DFT results

When the first transition state in the aqueous cleavage of the Si-O bond of Si(OH)-O at a bridgehead of the cage Si(OSiH2O)3SiH (a cluster model of SiO2) by water (3 further explicit waters, in pure water, associative path; at this point: Si-O forms) is calculated with ωB97M-V/SMD//B3LYP-D4, the Si–O(leaving group) Wiberg bond index is 0.65, the IAO atomic charge at the Si centre is 1.88 e, the leaving-oxygen IAO charge is -1.00 e and the bond order (Wiberg) of the nascent Si–O bond is 0.27. We ran ωB97M-V/SMD//B3LYP-D4 on the first transition state in the aqueous cleavage of the Si-O bond of SiH3-OSiH3 (a cluster model of hydrogen silsesquioxane) by OH⁻ (3 further explicit waters, etchant at 1 mol/L, associative path; at this point: Si-O forms and H transfer) and found that its Si–O(leaving group) Wiberg bond index is 0.57, its IAO atomic charge at the Si centre is 1.00 e, its leaving-oxygen IAO charge is -1.05 e and its bond order (Wiberg) of the nascent Si–O bond is 0.30. We ran ωB97M-V/SMD//B3LYP-D4 on the first intermediate in the aqueous cleavage of the Si-O bond of Si(OSiH3)2(OH)-OSiH3 (a cluster model of SiO2) by HF with HCl (3 further explicit waters, etchant at 1 mol/L, its parts already together, associative path; at this point: adduct) and found that its Si–O(leaving group) Wiberg bond index is 0.71, its IAO atomic charge at the Si centre is 1.91 e, its leaving-oxygen IAO charge is -1.01 e and its Wiberg bond order (WBO) of the new silicon–fluorine bond is 0.49. We ran ωB97M-V/SMD//B3LYP-D4 on the third transition state in the aqueous cleavage of the Si-O bond of SiF3-OSi(OH)F2 (a cluster model of SiO2) by HF with H3O⁺ (3 further explicit waters, etchant at 1 mol/L, its parts already together, associative path; at this point: H transfer) and found that its Si–O(leaving group) Wiberg bond index is 0.43, its IAO atomic charge at the Si centre is 2.01 e and its leaving-oxygen IAO charge is -0.93 e. We ran ωB97M-V/SMD//B3LYP-D4 on the second transition state in the aqueous cleavage of the Si-O bond of Si(CH3)3-OSi(OH)3 (a cluster model of a silylated oxide or low-k film) by OH⁻ (3 further explicit waters, etchant at 1 mol/L, associative path; at this point: Si-O breaks) and found that its Si–O(leaving group) Wiberg bond index is 0.22, its IAO atomic charge at the Si centre is 1.52 e and its leaving-oxygen IAO charge is -1.06 e. When the second transition state in the aqueous cleavage of the Si-O bond of Si(CH3)3-OSiH3 (a cluster model of a low-k organosilicate) by HF (3 further explicit waters, etchant at 1 mol/L, associative path; at this point: Si-O breaks and 2 H transfers) is calculated with ωB97M-V/SMD//B3LYP-D4, the Si–O(leaving group) Wiberg bond index is 0.42, the IAO atomic charge at the Si centre is 1.54 e and the leaving-oxygen IAO charge is -1.00 e. We ran ωB97M-V/SMD//B3LYP-D4 on the intermediate in the aqueous cleavage of the Si-O bond of SiH(SiH3)2-OH (a cluster model of silicon) by F⁻ (3 further explicit waters, etchant at 1 mol/L, associative path; at this point: adduct) and found that its Si–O(leaving group) Wiberg bond index is 0.45, its IAO atomic charge at the Si centre is 0.78 e, its leaving-oxygen IAO charge is -0.87 e and its Wiberg bond order (WBO) of the new silicon–fluorine bond is 0.40. When the third transition state in the aqueous cleavage of the Si-O bond of Si(CH3)(OH)2-OSiH3 (a cluster model of a low-k organosilicate) by water (helped by H2SO4) (3 further explicit waters, etchant at 1 mol/L, its parts already together, associative path; at this point: Si-O breaks and H transfer) is calculated with ωB97M-V/SMD//B3LYP-D4, the Si–O(leaving group) Wiberg bond index is 0.21, the IAO atomic charge at the Si centre is 1.80 e and the leaving-oxygen IAO charge is -0.88 e. When the transition state in the aqueous cleavage of the Si-O bond of Si(CH3)3-OSi(OH)3 (a cluster model of a silylated oxide or low-k film) by HF with H3PO4 (3 further explicit waters, etchant at 1 mol/L, its parts already together, direct path with no adduct; at this point: Si-F forms, Si-O breaks and 2 H transfers) is calculated with ωB97M-V/SMD//B3LYP-D4, the Si–O(leaving group) Wiberg bond index is 0.32, the IAO atomic charge at the Si centre is 1.54 e, the leaving-oxygen IAO charge is -0.97 e and the bond order (Wiberg) of the nascent Si–F bond is 0.38. We ran ωB97M-V/SMD//B3LYP-D4 on the second transition state in the aqueous cleavage of the Si-O bond of Si(OH)2(O⁻)-OSiH3 (a cluster model of SiO2 in an alkali) by HF2⁻ (3 further explicit waters, etchant at 1 mol/L, associative path; at this point: Si-O breaks) (remark: continuum solvation is poor at so high a charge) and found that its Si–O(leaving group) Wiberg bond index is 0.21, its IAO atomic charge at the Si centre is 1.93 e and its leaving-oxygen IAO charge is -1.08 e. We ran ωB97M-V/SMD//B3LYP-D4 on aqueous Si(OH)3-OAl(OH)3⁻ (pre-attack state, target bond denoted by the dash) (remark: continuum solvation is poor at so high a charge) and found that its Si–O(leaving group) Wiberg bond index is 0.81, its IAO atomic charge at the Si centre is 1.94 e, its leaving-oxygen IAO charge is -1.09 e, its energy of the highest occupied molecular orbital is -10.406 eV and its LUMO energy (may be a diffuse state) is 0.567 eV. When the fourth transition state in the aqueous cleavage of the Si-O bond of Si(OH)F2-OSiH3 (a cluster model of SiO2) by two HF (3 further explicit waters, etchant at 1 mol/L, its parts already together, associative path; at this point: Si-F forms and H transfer) is calculated with ωB97M-V/SMD//B3LYP-D4, the Si–O(leaving group) Wiberg bond index is 0.65, the IAO atomic charge at the Si centre is 1.99 e, the leaving-oxygen IAO charge is -1.04 e and the bond order (Wiberg) of the nascent Si–F bond is 0.18. We ran ωB97M-V/SMD//B3LYP-D4 on the first intermediate in the aqueous cleavage of the Si-O bond of Si(CH3)(OH)2-OH (a cluster model of a low-k organosilicate) by H3PO4 (3 further explicit waters, etchant at 1 mol/L, associative path; at this point: adduct) and found that its Si–O(leaving group) Wiberg bond index is 0.68, its IAO atomic charge at the Si centre is 1.78 e and its leaving-oxygen IAO charge is -0.86 e. We ran ωB97M-V/SMD//B3LYP-D4 on the first transition state in the aqueous cleavage of the Si-O bond of Si(CH3)3-OSiH3 (a cluster model of a low-k organosilicate) by HF2⁻ (3 further explicit waters, etchant at 1 mol/L, associative path; at this point: Si-F forms) and found that its Si–O(leaving group) Wiberg bond index is 0.51, its IAO atomic charge at the Si centre is 1.52 e, its leaving-oxygen IAO charge is -0.97 e and its bond order (Wiberg) of the nascent Si–F bond is 0.18. We ran ωB97M-V/SMD//B3LYP-D4 on the second transition state in the aqueous cleavage of the Si-O bond of Si(NHSiH3)(OSiH3)(OH)-OSiH3 (a cluster model of silicon oxynitride) by water (helped by H3PO4) (3 further explicit waters, etchant at 1 mol/L, associative path; at this point: 2 H transfers) and found that its Si–O(leaving group) Wiberg bond index is 0.69, its IAO atomic charge at the Si centre is 1.85 e and its leaving-oxygen IAO charge is -1.01 e. When transition state 1 in the aqueous-phase Si–O scission of the SiO2 model cluster Si(OH)2F-OSi(OH)3 by NH3 (3 further explicit waters, etchant at 1 mol/L, associative path; at this point: Si-N forms) is calculated with ωB97M-V/SMD//B3LYP-D4, the Si–O(leaving group) Wiberg bond index is 0.71, the IAO atomic charge at the Si centre is 1.97 e, the leaving-oxygen IAO charge is -1.02 e and the bond order (Wiberg) of the nascent Si–N bond is 0.12.